First-principles data

compound  space group  method  result
YRhIn  P6̄2m  r2SCAN+rVV10  ρ 8.14 g/cm³; energy relative to competing phases -39 meV atom⁻¹; E_coh 5.10 eV atom⁻¹; total DOS at the Fermi energy 0.59 per eV per atom
3R-tungsten disulphide  R3m  r2SCAN+D4  energy per unit area required to peel a layer from the bulk 20.1 meV/Å²; depth of the highest occupied state below the vacuum level in an isolated layer 5.93 eV; isolated-layer net areal moment density m/A 0 μB per nm²; calculated monolayer E_g,dir − E_g 0.00 eV; calculated band gap shift of the free-standing single layer relative to the bulk 0.75 eV